Task: estimate the DFT (PBEsol) result for ordered Mg0.5Zn0.5O in Cm (50% unlike-species pairs, Cm ordering).
Answer: heat of formation -2.1 eV/atom

Q: What does HSE06@PBE give for SnGe2Si3N8 in Pm (at 15 GPa)?
A: The calculated direct gap Eg,dir is 4.096 eV.

Q: What does DFT (PBEsol) give for VTa2NbO8 in Cmmm?
A: The heat of formation is -2.7 eV/atom.

Q: What does DFT (PBE) give for TiSi in Cmmm (-0.8% uniaxial strain along [001])?
A: The maximum distance from Ti to its first-shell neighbors is 2.841 Å and the ⟨ε⊥⟩ is 0.335 %.

Task: estimate the revTPSS result for KLaZr2O6 in I-42m (+0.8% isotropic strain within the (001) plane).
Answer: reciprocal of the direction-averaged inverse hole effective mass 1.325 m_0

Task: estimate the r2SCAN meta-GGA result for YGaN2 in P4/mmm.
Answer: average volume per atom 13 Å³ per atom

Task: estimate the r2SCAN meta-GGA result for omega-Ta.
Answer: average DOS within approximately ±0.2 eV of the Fermi level 0.986 states/eV per atom and average Fermi velocity 4.822 10⁵ m/s

Q: What does DFT-LDA give for BaSrZrNbO6 in P4mm (-1.2% isotropic strain within the (100) plane)?
A: The average DOS within approximately ±0.2 eV of the Fermi level is 0.212 states/eV per atom.